Simulation summary

Formula & Symmetry & experiment & Theory & Result \\
\hline
Cd5S3Se2 & Immm & - & GGA-PBEsol & density 6.548 g cm⁻³; average nearest-neighbor distance 2.708 angstrom; a 3.871 angstrom; cell parameter along the b axis 5.502 angstrom; c 19.44 angstrom; mean bond length between the Cd site and its 6 nearest neighbours 2.746 angstrom \\
SnGaInZnN4 & Pm, no. 6 & - & r²SCAN & density 6.541 g cm⁻³; average nearest-neighbor distance 2.000 angstrom; a 4.731 angstrom; cell parameter along the b axis 3.366 angstrom; c 6.771 angstrom; conventional unit cell angle β 90.06 deg \\
Al2AgBaSi & Imm2, no. 44 & - & r²SCAN & density 4.860 g cm⁻³; average nearest-neighbor distance 2.781 angstrom; a 4.363 angstrom; cell parameter along the b axis 4.600 angstrom; c 11.14 angstrom; mean bond length between the Ag site and its 4 nearest neighbours 2.687 angstrom \\
ZrCuGe & I4/mmm, no. 139 & - & r²SCAN & density 7.712 g cm⁻³; average nearest-neighbor distance 2.617 angstrom; a 3.802 angstrom; c 13.55 angstrom; mean bond length between the Zr site and its 9 nearest neighbours 2.852 angstrom \\
AgRhMo6 & Pm-3, no. 200 & - & r²SCAN & density 10.54 g cm⁻³; average nearest-neighbor distance 2.533 angstrom; a 4.986 angstrom; mean bond length between the Rh site and its 12 nearest neighbours 2.777 angstrom \\
Au2LiSi & Fm-3m, no. 225 & - & r²SCAN & density 11.79 g cm⁻³; average nearest-neighbor distance 2.697 angstrom; a 6.229 angstrom; mean bond length between the Au site and its 8 nearest neighbours 2.697 angstrom \\
AlB2-type niobium diboride & - & density = 6.8 g/cm³ (hexagonal, 298 K), a = 3.102, c = 3.285 Å (hexagonal) & r²SCAN & density 6.867 g cm⁻³; average nearest-neighbor distance 2.008 angstrom; a 3.102 angstrom; c 3.323 angstrom; mean separation ⟨d⟩ between niobium and its 12 closest neighbors 2.443 angstrom \\
AlIn3N3As & Cm, no. 8 & - & r²SCAN & density 6.099 g cm⁻³; average nearest-neighbor distance 2.073 angstrom; a 7.384 angstrom; cell parameter along the b axis 7.232 angstrom; c 6.079 angstrom; conventional unit cell angle β 125.0 deg \\
HgZnRh4Nb2 & Cmmm, no. 65 & - & r²SCAN & density 11.73 g cm⁻³; average nearest-neighbor distance 2.721 angstrom; a 5.818 angstrom; cell parameter along the b axis 7.190 angstrom; c 5.843 angstrom; mean separation ⟨d⟩ between zinc and its 12 closest neighbors 2.776 angstrom \\
Co2Ni2GeTi & P4mm, no. 99 & - & GGA-PBEsol & density 8.243 g cm⁻³; average nearest-neighbor distance 2.309 angstrom; a 3.484 angstrom; c 5.903 angstrom; mean bond length between the Ti site and its 9 nearest neighbours 2.557 angstrom \\
LiNi & R-3m & - & r²SCAN & density 4.351 g cm⁻³; average nearest-neighbor distance 2.471 angstrom; a 4.643 angstrom; c 12.08 angstrom; Li-site bond distance averaged over the first neighbor shell 2.750 angstrom \\
tantalum digermanide (TaGe2) & P4/nmm, no. 129 & TaGe2 (CrSi2 type, P6222): density = 11.392 g/cm³ (X-ray density) & r²SCAN & density 10.69 g cm⁻³; average nearest-neighbor distance 2.664 angstrom; a 3.545 angstrom; c 8.065 angstrom; minimum pair distance r_min around Ta sites 2.729 angstrom \\
Ga2Cu2ZrLu & P-6m2, no. 187 & - & r²SCAN & density 8.541 g cm⁻³; average nearest-neighbor distance 2.594 angstrom; a 4.214 angstrom; c 6.734 angstrom; mean bond length between the Lu site and its 14 nearest neighbours 3.094 angstrom \\
InGa2AlAs4 & I-42m & - & HSE & density 4.980 g cm⁻³; average nearest-neighbor distance 2.481 angstrom; a 5.784 angstrom; c 11.58 angstrom; mean bond length between the As site and its 4 nearest neighbours 2.507 angstrom \\
NiAl & Amm2 & NiAl (B2, Pm-3m): density = 5.96 g/cm³ & r²SCAN & density 5.221 g cm⁻³; average nearest-neighbor distance 2.365 angstrom; a 2.707 angstrom; cell parameter along the b axis 10.18 angstrom; c 5.936 angstrom; Ni-site bond distance averaged over the first neighbor shell 2.580 angstrom \\
CoMnP4 & P2/m, no. 10 & - & r²SCAN & density 5.109 g cm⁻³; average nearest-neighbor distance 2.245 angstrom; a 4.971 angstrom; cell parameter along the b axis 2.733 angstrom; c 5.689 angstrom; conventional unit cell angle β 90.18 deg \\
Nb3Ta2C2N3 & P-6m2, no. 187 & - & r²SCAN & density 10.57 g cm⁻³; average nearest-neighbor distance 2.224 angstrom; a 2.989 angstrom; c 14.35 angstrom; mean bond length between the Nb site and its 6 nearest neighbours 2.247 angstrom \\
Al4PNSb2 & P-4m2, no. 115 & - & r²SCAN & density 3.925 g cm⁻³; average nearest-neighbor distance 2.322 angstrom; a 3.922 angstrom; c 10.90 angstrom; mean bond length between the N site and its 4 nearest neighbours 2.090 angstrom \\
AuSn2In & I4/mmm & - & r²SCAN & density 9.519 g cm⁻³; average nearest-neighbor distance 3.222 angstrom; a 4.616 angstrom; c 8.994 angstrom; mean bond length between the Sn site and its 12 nearest neighbours 3.236 angstrom \\
Pd4Au3Al & I4/mmm & - & r²SCAN & density 13.81 g cm⁻³; average nearest-neighbor distance 2.731 angstrom; a 4.129 angstrom; c 14.71 angstrom; mean bond length between the Au site and its 14 nearest neighbours 2.953 angstrom \\
PtSnWS6 & Cm, no. 8 & - & r²SCAN+rVV10 & density 6.155 g cm⁻³; average nearest-neighbor distance 2.391 angstrom; a 18.98 angstrom; cell parameter along the b axis 3.495 angstrom; c 5.616 angstrom; conventional unit cell angle β 92.00 deg \\
PtCoBr6 & R-3, no. 148 & - & r²SCAN & density 6.029 g cm⁻³; average nearest-neighbor distance 2.518 angstrom; a 6.377 angstrom; c 17.20 angstrom; mean bond length between the Co site and its 6 nearest neighbours 2.575 angstrom \\
Al2Cd3ZnSrBaSi2 & P1, no. 1 & - & r²SCAN & density 5.300 g cm⁻³; average nearest-neighbor distance 2.772 angstrom; a 6.410 angstrom; cell parameter along the b axis 6.412 angstrom; c 6.472 angstrom; mean separation ⟨d⟩ between strontium and its 16 closest neighbors 3.525 angstrom \\
ZnHg3Te4 & Amm2, no. 38 & - & r²SCAN & density 7.258 g cm⁻³; average nearest-neighbor distance 2.752 angstrom; a 4.558 angstrom; cell parameter along the b axis 9.137 angstrom; c 12.94 angstrom; mean separation ⟨d⟩ between mercury and its 4 closest neighbors 2.833 angstrom \\